First-principles data

According to PBEsol, TaW2Mo13 in P4/mmm (remark: doubtful) has a density of states within about 0.4 eV of the Fermi level of 0.583 states/eV per atom.
At the r²SCAN+D3(BJ) level, C12H16Cl2AuN4O2 in P-1 (ε_biax = +1.6% in the (001) plane, all other strains zero) (remark: doubtful: the average over energy may be far from the value at the Fermi level itself, and can even change the other way) shows a density of states within about 0.4 eV of the Fermi level of 0.074 states/eV per atom.